Calculated properties

hydroxylated (101) face of α-cristobalite SiO2 with 4.9 OH nm⁻² present as single silanols, band of the symmetric In-C stretch of CH3 bonded to In (one mode per cell) at the reacting site after the step O-SiMe3* + InMe3 → O-InMe2* + SiMe4 (earlier: SiMe3(NMe2) binds at O-H and loses NMe2 as HNMe2), lateral cell size 1.6 nm²
functional: GGA-PBEsol
remark: another conformer than in r2SCAN+rVV10; the product may have lower forms
mean length of the stretching bonds: 2.129 Å